| Compound | Symmetry | System | Method | Surface energy γ [J/m2] |
|---|---|---|---|---|
| Cu4Ni15Fe | P4/n | (001) face | r2SCAN | 1.83 |
| Hg3CdIn2O10B2 | Pbam | (001) face | r2SCAN | 0.56 |